Formula & Symmetry & Case & Method & E(ε) − E(0) [meV/atom] & Mean in-plane stress σ$_∥$ (positive = tensile) [GPa] \\
\hline
Sn$_2$GeSe$_6$ & P-31m, No. 162 & ε$_{biax}$ = -1.2% in the (0001) plane & rev-vdW-DF2 & 2.932 & -1.531 \\